Q: What does HSE06+SOC give for hole transport in double perovskite BYNO?
A: The maximum S²σ/τ at 300 K is 35 ×10¹⁰ W/(m K² s), the maximum S²σ/τ at 600 K is 62 ×10¹⁰ W/(m K² s) and the maximum S²σ/τ at 900 K is 76 ×10¹⁰ W/(m K² s).

Task: estimate the DFT-r2SCAN result for Tl2Cr2O7 in P-1 (remark: without LO-TO splitting).
Answer: maximum zone-center phonon frequency (no LO-TO splitting) 987 cm^-1